{"compound": "RbCdIn2P3", "space_group": "P42/mmc", "method": "an optimally tuned hybrid (PBE-based, with a spin-orbit correction)", "calculated excess of the least direct gap over the band gap, by the optimally tuned hybrid [eV]": 0.00}
{"compound": "rhombohedral Ca2Mo3O8", "space_group": "R3m, rhombohedral", "method": "an optimally tuned hybrid (PBE-based, with a spin-orbit correction)", "calculated excess of the least direct gap over the band gap, by the optimally tuned hybrid [eV]": 0.05}
{"compound": "Hf2TiN4", "space_group": "Fd-3m", "method": "an optimally tuned hybrid (PBE-based, with a spin-orbit correction)", "calculated excess of the least direct gap over the band gap, by the optimally tuned hybrid [eV]": 0.09}
{"compound": "Rb2CuSb", "space_group": "Cmcm", "method": "an optimally tuned hybrid (PBE-based, with a spin-orbit correction)", "calculated excess of the least direct gap over the band gap, by the optimally tuned hybrid [eV]": 0.05}
{"compound": "K3VO4", "space_group": "P-1", "method": "an optimally tuned hybrid (PBE-based)", "calculated excess of the least direct gap over the band gap, by the optimally tuned hybrid [eV]": 0.09, "tuned share of exact exchange at short range [%]": 30.0, "spread of the Wannier function that it's tuned on [Å²]": 3.87}
{"compound": "rhombohedral SrTiO3", "space_group": "R-3c, rhombohedral", "method": "an optimally tuned hybrid (PBE-based, with a spin-orbit correction)", "calculated excess of the least direct gap over the band gap, by the optimally tuned hybrid [eV]": 0.00}
{"compound": "Cs2SrI2Cl2", "space_group": "I4/mmm", "method": "an optimally tuned hybrid (PBE-based, with a spin-orbit correction)", "calculated excess of the least direct gap over the band gap, by the optimally tuned hybrid [eV]": 0.00}
{"compound": "hexagonal WSe2", "space_group": "P-6m2, hexagonal", "method": "an optimally tuned hybrid (PBE-based, with a spin-orbit correction)", "calculated excess of the least direct gap over the band gap, by the optimally tuned hybrid [eV]": 0.16}
{"compound": "monoclinic Cs3(N3)Te", "space_group": "Cm, monoclinic", "method": "an optimally tuned hybrid (PBE-based, with a spin-orbit correction)", "calculated excess of the least direct gap over the band gap, by the optimally tuned hybrid [eV]": 0.21}
{"compound": "Bi2O2(SeO3)", "space_group": "Cmc21", "method": "an optimally tuned hybrid (PBE-based, with a spin-orbit correction)", "calculated excess of the least direct gap over the band gap, by the optimally tuned hybrid [eV]": 0.04}
{"compound": "monoclinic Na2S4O6·2H2O", "space_group": "C2, monoclinic", "method": "an optimally tuned hybrid (PBE-based)", "calculated excess of the least direct gap over the band gap, by the optimally tuned hybrid [eV]": 0.00, "tuned share of exact exchange at short range [%]": 33.5, "spread of the Wannier function that it's tuned on [Å²]": 2.07}
{"compound": "rhombohedral RbZnP3O9", "space_group": "R3, rhombohedral", "method": "an optimally tuned hybrid (PBE-based, with a spin-orbit correction)", "calculated excess of the least direct gap over the band gap, by the optimally tuned hybrid [eV]": 0.33}
{"compound": "rhombohedral MgCd2WO6", "space_group": "R3, rhombohedral", "method": "an optimally tuned hybrid (PBE-based, with a spin-orbit correction)", "calculated excess of the least direct gap over the band gap, by the optimally tuned hybrid [eV]": 0.15}
{"compound": "monoclinic RuPSe", "space_group": "P21/c, monoclinic", "method": "an optimally tuned hybrid (PBE-based, with a spin-orbit correction)", "calculated excess of the least direct gap over the band gap, by the optimally tuned hybrid [eV]": 0.16}
{"compound": "monoclinic LaSeBr", "space_group": "P21/c, monoclinic", "method": "an optimally tuned hybrid (PBE-based, with a spin-orbit correction)", "calculated excess of the least direct gap over the band gap, by the optimally tuned hybrid [eV]": 0.03}
{"compound": "triclinic Sc2Hf5O13", "space_group": "P1, triclinic", "method": "an optimally tuned hybrid (PBE-based, with a spin-orbit correction)", "calculated excess of the least direct gap over the band gap, by the optimally tuned hybrid [eV]": 0.12}
{"compound": "vacancy-ordered double perovskite Rb2PdBr6", "space_group": "Fm-3m, cubic", "method": "an optimally tuned hybrid (PBE-based, with a spin-orbit correction)", "calculated excess of the least direct gap over the band gap, by the optimally tuned hybrid [eV]": 0.11}
{"compound": "SiBPO6", "space_group": "P212121", "method": "an optimally tuned hybrid (PBE-based)", "calculated excess of the least direct gap over the band gap, by the optimally tuned hybrid [eV]": 0.00, "tuned share of exact exchange at short range [%]": 39.0, "spread of the Wannier function that it's tuned on [Å²]": 1.20}
{"compound": "tetragonal Ca2ZnN2", "space_group": "I4/mmm, tetragonal", "method": "an optimally tuned hybrid (PBE-based, with a spin-orbit correction)", "calculated excess of the least direct gap over the band gap, by the optimally tuned hybrid [eV]": 0.31}
{"compound": "orthorhombic LiBF4", "space_group": "Cmcm, orthorhombic", "method": "an optimally tuned hybrid (PBE-based)", "calculated excess of the least direct gap over the band gap, by the optimally tuned hybrid [eV]": 0.01, "tuned share of exact exchange at short range [%]": 49.8, "spread of the Wannier function that it's tuned on [Å²]": 1.14}
{"compound": "RaSr2TeO6", "space_group": "R3m", "method": "an optimally tuned hybrid (PBE-based, with a spin-orbit correction)", "calculated excess of the least direct gap over the band gap, by the optimally tuned hybrid [eV]": 0.00}
{"compound": "SrCO3", "space_group": "R3m", "method": "an optimally tuned hybrid (PBE-based, with a spin-orbit correction)", "calculated excess of the least direct gap over the band gap, by the optimally tuned hybrid [eV]": 0.21}
{"compound": "monoclinic MgAl2S4", "space_group": "Pc, monoclinic", "method": "an optimally tuned hybrid (PBE-based)", "calculated excess of the least direct gap over the band gap, by the optimally tuned hybrid [eV]": 0.00, "tuned share of exact exchange at short range [%]": 37.8, "spread of the Wannier function that it's tuned on [Å²]": 1.94}
{"compound": "monoclinic ScHf2TiN5", "space_group": "Cm, monoclinic", "method": "an optimally tuned hybrid (PBE-based, with a spin-orbit correction)", "calculated excess of the least direct gap over the band gap, by the optimally tuned hybrid [eV]": 0.19}
{"compound": "rhombohedral RbYMg2Se4", "space_group": "R-3m, rhombohedral", "method": "an optimally tuned hybrid (PBE-based, with a spin-orbit correction)", "calculated excess of the least direct gap over the band gap, by the optimally tuned hybrid [eV]": 0.19}
{"compound": "monoclinic Y2MgGeO6", "space_group": "P21/c, monoclinic", "method": "an optimally tuned hybrid (PBE-based, with a spin-orbit correction)", "calculated excess of the least direct gap over the band gap, by the optimally tuned hybrid [eV]": 0.00}
{"compound": "monoclinic (NH4)2B4O7·H2O", "space_group": "Cc, monoclinic", "method": "an optimally tuned hybrid (PBE-based)", "calculated excess of the least direct gap over the band gap, by the optimally tuned hybrid [eV]": 0.00, "tuned share of exact exchange at short range [%]": 37.6, "spread of the Wannier function that it's tuned on [Å²]": 0.85}
{"compound": "rhombohedral LiSnF3", "space_group": "R3m, rhombohedral", "method": "an optimally tuned hybrid (PBE-based, with a spin-orbit correction)", "calculated excess of the least direct gap over the band gap, by the optimally tuned hybrid [eV]": 0.32}
{"compound": "MgS2", "space_group": "Pa-3", "method": "an optimally tuned hybrid (PBE-based)", "calculated excess of the least direct gap over the band gap, by the optimally tuned hybrid [eV]": 0.24, "tuned share of exact exchange at short range [%]": 32.5, "spread of the Wannier function that it's tuned on [Å²]": 1.99}
{"compound": "tetragonal PbO", "space_group": "P4/nmm, tetragonal", "method": "an optimally tuned hybrid (PBE-based, with a spin-orbit correction)", "calculated excess of the least direct gap over the band gap, by the optimally tuned hybrid [eV]": 0.60}
{"compound": "tetragonal ordered Mg0.25Zn0.75Se", "space_group": "I-42m, tetragonal", "method": "an optimally tuned hybrid (PBE-based, with a spin-orbit correction)", "calculated excess of the least direct gap over the band gap, by the optimally tuned hybrid [eV]": 0.00}
{"compound": "trigonal CaMg3Zn2P4", "space_group": "P-3m1, trigonal", "method": "an optimally tuned hybrid (PBE-based, with a spin-orbit correction)", "calculated excess of the least direct gap over the band gap, by the optimally tuned hybrid [eV]": 0.60}